{"compound": "Cd2Cu3Ga", "space_group": "P6_3/mmc", "method": "optB86b-vdW", "remark": "doubtful", "DOS near EF (about ±0.4 eV) [states/eV per atom]": 0.195}
{"compound": "Ca2Rh4GaSn3", "space_group": "C222", "system": "Bi substituting for Sn (4-fold site), 1 in 9", "method": "LDA", "remark": "doubtful: it includes the strain energy of another functional's geometry", "substitutional energy [eV]": 0.9}
{"compound": "In3Ga4P6As", "space_group": "Imm2", "system": "Si substituting for P (site 3 of 6), 1 in 12", "method": "HSE06", "calculated largest eigenvalue gap in the neighborhood of the Fermi level [eV]": 1.365, "calculated energy gap between occupied and unoccupied states [eV]": 0.000}
{"compound": "SrRh2Ga2", "space_group": "Cmme", "system": "Si substituting for Ga (4-fold site), 1 in 12", "method": "HSE12", "DOS near EF (about ±0.4 eV) [states/eV per atom]": 0.295}
{"compound": "Sc2Te3", "space_group": "C2/c", "system": "(010) surface, 12.2 Å thick film", "method": "HSE06", "calculated bandgap energy [eV]": 1.5}
{"compound": "Sr2WO4", "space_group": "Fmmm", "method": "TM", "DOS near EF (about ±0.4 eV) [states/eV per atom]": 0.352}
{"compound": "SrPd2InSn", "space_group": "P4/nmm", "method": "vdW-DF-C09", "remark": "doubtful: it includes the strain energy of another functional's geometry", "formation energy from the elements [eV per atom]": -0.7}
{"compound": "CsRbPb2Bi2", "space_group": "Imm2", "system": "(010) surface, 14.0 Å film", "method": "HSE06", "CBM depth below vacuum [eV]": 2.8}
{"compound": "KMgH9C2O10", "space_group": "P-1", "system": "neutral H_i defect, 46-atom supercell", "method": "DD-r²SCANH", "calculated largest eigenvalue gap in the neighborhood of the Fermi level [eV]": 7.623, "calculated energy gap between occupied and unoccupied states [eV]": 7.623, "net spin magnetisation per cell [μB]": 1, "maximum local spin moment [μB]": 0.703}
{"compound": "Ag2Cu3", "space_group": "P4/nmm", "system": "(110) surface, 8.1 Å film", "method": "r2SCAN", "calculated bandgap energy [eV]": 0.0}
{"compound": "Rh2PdZn3", "space_group": "P4/mmm", "system": "(110) surface, 8.4 Å thick film", "method": "PBEsol", "work function [eV]": 4.8}
{"compound": "Mg2VRh5B2", "space_group": "P4/mbm", "system": "neutral Va_Mg defect, vs. pure elements, 40 atoms/cell", "method": "r²SCAN+D3(BJ)-ATM", "remark": "doubtful: it includes the strain energy of another functional's geometry", "E_f [eV]": 3.1}
{"compound": "Ag4Al5", "space_group": "I4/mmm", "system": "(100) surface, 8.6 Å film", "method": "r2SCAN", "work function [eV]": 4.3}
{"compound": "TiIr5", "space_group": "Cmmm", "system": "neutral Ir vacancy (site 3 of 3), 36-atom cell, Ir-rich", "method": "r²SCAN+D3(BJ)-ATM", "E_f [eV]": 2.6}
{"compound": "MgPt3", "space_group": "Cmmm", "method": "PBEsol", "DOS near EF (about ±0.4 eV) [states/eV per atom]": 0.654}
{"compound": "NiAg2Al4", "space_group": "I4mm", "method": "r2SCAN", "lattice parameter a [Å]": 2.831, "c lattice constant [Å]": 26.33}
{"compound": "TiPd14Sn", "space_group": "P4/mmm", "system": "neutral Pd vacancy (site 2 of 5), 32-atom cell", "method": "PBEsol", "DOS near EF (about ±0.4 eV) [states/eV per atom]": 1.027}
{"compound": "Au2Cu3", "space_group": "Immm", "method": "r2SCAN", "calculated bandgap energy [eV]": 0.0}
{"compound": "NbZnGa", "space_group": "P4/nmm", "method": "r²SCAN+SOC", "DOS near EF (about ±0.2 eV) [states/eV per atom]": 0.210}
{"compound": "SnGe5Si8", "space_group": "R3m", "system": "neutral Ge_Si defect (site 1 of 8), vs. pure elements, 42 atoms/cell", "method": "r2SCAN", "E_f [eV]": 0.0}
{"compound": "Cu2Al3", "space_group": "P-3m1", "system": "V substituting for Al (11-fold site), 1 in 18", "method": "LDA", "DOS near EF (about ±0.4 eV) [states/eV per atom]": 0.331, "spin polarization P close to the Fermi level [%]": 3.38, "net spin magnetisation per cell [μB]": 2.094, "maximum local spin moment [μB]": 1.867}
{"compound": "WO2F2", "space_group": "Cc", "system": "two-dimensional structure, 2L", "method": "r²SCAN+rVV10", "cleaving energy [J/m^2]": 0.4}
{"compound": "Rh2NiAl3", "space_group": "P4/mmm", "method": "r2SCAN", "DOS near EF (about ±0.4 eV) [states/eV per atom]": 0.371, "Voigt–Reuss–Hill shear modulus [GPa]": 93.62, "modulus of elasticity (Hill average) [GPa]": 243.1, "elastic modulus C11 [GPa]": 295.6, "elastic modulus C12 [GPa]": 139.7, "elastic modulus C13 [GPa]": 167.8}
{"compound": "PdNi4In", "space_group": "F-43m", "system": "Ga substituting for In, 1 in 4", "method": "MS-B86bl", "DOS near EF (about ±0.4 eV) [states/eV per atom]": 1.052}
{"compound": "LaAuAl", "space_group": "Imm2", "system": "neutral v_La defect (12-fold site), 24-atom supercell", "method": "r2SCAN", "mean outward NN displacement Δr around the defect [Å]": -0.051, "maximum host-atom displacement [Å]": 0.186}
{"compound": "B4CO4", "space_group": "I-4", "method": "LDA", "harmonic mean of the directional hole effective masses [mₑ]": 1.847}
{"compound": "ordered Hf2.5Ti1.5CN2", "space_group": "P1", "method": "HISS", "calculated bandgap energy [eV]": 0.0}
{"compound": "K3H2GeNO3", "space_group": "P-1", "system": "Sb substituting for Ge, 1 in 4", "method": "SevenNet-l3i5 (machine-learned potential)", "substitutional energy [eV]": 2.0}
{"compound": "Sc3InSi4O14", "space_group": "R-3m", "method": "r2SCAN", "average volume per atom [Å³ per atom]": 9}
{"compound": "ceria (CeO2)", "space_group": "Fm-3m", "system": "(111) surface, 12.5 Å film", "method": "r²SCAN-L", "CBM depth below vacuum [eV]": 4.4, "measured": "CeO2 (Fm-3m): electron affinity = 4 eV (from conduction band minimum versus vacuum)"}
{"compound": "Sr2ZnAl3", "space_group": "Cm", "method": "PET-OMat-S (machine-learned potential)", "average volume per atom [Å³ per atom]": 25}
{"compound": "RbLuO2", "space_group": "P6_3/mmc", "system": "(11-20) surface, 6.8 Å thick film", "method": "vdW-DF-C09", "CBM depth below vacuum [eV]": 0.6}